First-principles data

Crystal  System  Functional  Remark  Segregation energy from a substitutional site in bulk Mo (negative if bound) [eV]
Ir solute at the Σ5(310)[001] STGB in bcc Mo  replacing the least crowded molybdenum atom, one solute atom for every 0.78 nm²  r2SCAN meta-GGA  this method missed its lab check  -0.72